Computed values

Nb2V2CN3 (#6) | r2SCAN meta-GGA | density of states within about 0.2 eV of the Fermi level: 0.493 states/eV per atom
HfTiSe2Te2 (#164), +1% uniaxial strain along [11-20] | rVV10 | density of states within about 0.2 eV of the Fermi level: 0.520 states/eV per atom | energy relative to the unstrained cell: 0.620 meV/atom | uniaxial stress, positive in tension: 0.782 GPa
Ti4Ga2CN (P-3m1) | HSE12s (remark: doubtful: the average over energy may be far from the value at the Fermi level itself, and can even change the other way) | density of states within about 0.2 eV of the Fermi level: 0.334 states/eV per atom
Cu2SnS3 (#44), at 12 GPa | LDA+SOC | density of states within about 0.2 eV of the Fermi level: 0.032 states/eV per atom
Ta2W3N5 (P-6m2) | r2SCAN meta-GGA | density of states within about 0.2 eV of the Fermi level: 0.379 states/eV per atom
MgHgS2 (#141) | AM05 | density of states within about 0.2 eV of the Fermi level: 0.145 states/eV per atom
Ga5N2As3 (#160) | HSE06 hybrid DFT | density of states within about 0.2 eV of the Fermi level: 0.068 states/eV per atom
SrRuGa (#129) | r2SCAN meta-GGA | density of states within about 0.2 eV of the Fermi level: 0.600 states/eV per atom | Drude plasma energy (mean over directions): 3.177 eV | Drude plasma energy (in the basal plane): 3.505 eV | Drude plasma energy (along c): 2.391 eV | resistivity times mean free path, ρλ (mean over directions): 20.55 10⁻¹⁶ Ω m² | resistivity times mean free path, ρλ (in the basal plane): 16.82 10⁻¹⁶ Ω m²
Ta2Li (P21/m) | DFT (PBEsol) | density of states within about 0.2 eV of the Fermi level: 1.052 states/eV per atom
Be2Zr (#191) | LAK | density of states within about 0.2 eV of the Fermi level: 0.544 states/eV per atom | mean Fermi velocity: 4.996 10⁵ m/s
La2PdCuGe2 (#187), at 6 GPa | HSE06 hybrid DFT | density of states within about 0.2 eV of the Fermi level: 0.443 states/eV per atom
BaIrNiCu (#160), -0.8% biaxial strain in the (0001) plane | HSE06 hybrid DFT | density of states within about 0.2 eV of the Fermi level: 0.262 states/eV per atom | energy relative to the unstrained cell: 2.535 meV/atom | mean in-plane stress, positive in tension: -2.412 GPa
Ir5Cu (#123) | HSE06 hybrid DFT | density of states within about 0.2 eV of the Fermi level: 0.686 states/eV per atom
Fe2Co3Ge (#164), -3% uniaxial strain along [0001] | r2SCAN meta-GGA | density of states within about 0.2 eV of the Fermi level: 0.251 states/eV per atom | spin polarisation near the Fermi level: 15.79 % | largest spin moment on one atom: 3.132 μB | energy relative to the unstrained cell: 12.36 meV/atom | uniaxial stress, positive in tension: -11.81 GPa
SrAlSi (#63), on the lattice of CaAlSi | optB86b-vdW | density of states within about 0.2 eV of the Fermi level: 0.506 states/eV per atom
La2MgZnN (P4/mmm) | rMS-RPBEl | density of states within about 0.2 eV of the Fermi level: 0.736 states/eV per atom